Calculated properties

r2SCAN gives MgCdMn4Te6 (magnesium cadmium manganese telluride) (space group P3m1, no. 156) (fixed MgCdZn4Te6 cell) a mean nearest-neighbour (NN) spacing of 2.692 Å and an average distance from the Mn site to its 4 nearest neighbors of 2.691 Å.